Calculated properties

[rev-vdW-DF2] MoO(OH)F2 adsorbed on the Mo(110) surface: shortest bond between an Mo atom of the adsorbate and an Mo atom of the surface = 2.50 Å, d(F_ads–Mo_surf), shortest = 2.21 Å, d(O_ads–Mo_surf), shortest = 2.05 Å, largest Mo-F bond length inside the adsorbate = 2.07 Å, d_Mo–O of the adsorbed species = 2.11 Å, d_O–H of the adsorbed species = 0.98 Å